[LDA] tetragonal Hf0.5Zr0.5O2:Y,P (P42/nmc, 6.25% Y and 6.25% P relative to all cations), fully relaxed, single Hf14Zr14Y2P2O64 SQS (remark: the same calculation in r2SCAN+rVV10 missed its lab check; the tetragonal cell is distorted, and is tetragonal only on average): E − E_Pca2_1 = -105.5 meV per formula unit
[HSE06 on r2SCAN+rVV10 geometries] tetragonal ZrO2:Ba,Mo (P42/nmc, 3.12% Ba and 3.12% Mo relative to all cations), fully relaxed, single Zr30BaMoO64 SQS (remark: the same calculation in r2SCAN+rVV10 missed its lab check): E − E_Pca2_1 = 1.0 meV per formula unit